| formula | space group | theory | remark | result |
|---|---|---|---|---|
| Ti2AuNiAl2 | P-6m2 | HSE | doubtful: it includes the strain energy of another functional's geometry | E_form -0.47 eV per atom |
| MgZnSeTe | R3m | MGGAC | doubtful | electron band mass 0.39 m0 |